DFT-PBEsol gives zincblende SiSn an E − E(P-3m1) of -87.67 meV atom⁻¹.
DFT-PBEsol predicts that CdMnTe2 (space group I-42d) (remark: not the ground state; doubtful: it includes the strain energy of another functional's geometry) has an E − E(P-3m1) of -44.91 meV atom⁻¹.
CHGNet 0.3.0 (machine-learned potential) gives lithium hexafluoromanganate(IV) (space group P-31c, no. 163) an E − E(P-3m1) of -8.64 meV atom⁻¹.
DFT-PBE predicts that ScAlN2 (space group Pna21, no. 33) (remark: doubtful) has an E − E(P-3m1) of -18.55 meV atom⁻¹.
LDA (VWN) gives beta-cuprous iodide (space group P63mc, no. 186) (remark: doubtful: it includes the strain energy of another functional's geometry) an E − E(P-3m1) of 6.44 meV atom⁻¹.
DFT-PBE predicts that SnGe (space group P63mc) (remark: doubtful: it includes the strain energy of another functional's geometry) has an E − E(P-3m1) of -81.04 meV atom⁻¹.
WC gives MoIr (space group Pm-3m) (remark: doubtful: it includes the strain energy of another functional's geometry) an E − E(P-3m1) of 237.9 meV atom⁻¹.
DFT-PBEsol predicts that Na2NiO2 (space group Immm) has an E − E(P-3m1) of -305.5 meV atom⁻¹.
DFT-r2SCAN gives SbTe (space group Fm-3m, no. 225) (remark: doubtful: it includes the strain energy of another functional's geometry) an E − E(P-3m1) of 139.1 meV atom⁻¹.
PET-OMat-S (machine-learned potential) gives HgZnSe2 (space group R3m, no. 160) (remark: doubtful: it includes the strain energy of another functional's geometry) an E − E(P-3m1) of -112.1 meV atom⁻¹.
PET-MAD-S 1.6 (machine-learned potential) gives Li2AgF3 (space group C2/m, no. 12) (remark: doubtful: it relaxed to a cell whose proportions differ from the given one's by over 8%) an E − E(P-3m1) of 74.24 meV atom⁻¹.
DFT (LDA) gives Y2O3 (space group P6/mmm) (started as P321) an E − E(P-3m1) of 209.7 meV atom⁻¹.